PBEsol molecular dynamics predicts that one impact of a neutral 4 eV Xe atom on bare Pt(111) slab (incident at 45° from the normal, on a line that passes 0.89 Å from Pt at the top and 1.11 Å from Pt at the top, slab at 0 K) (remark: not checked against measurements; one trajectory, not a mean) has a greatest depth of the Xe (below the host's highest atom, negative above it) of -2.01 Å and a greatest recoil energy of any of the slab's atoms of 1.19 eV.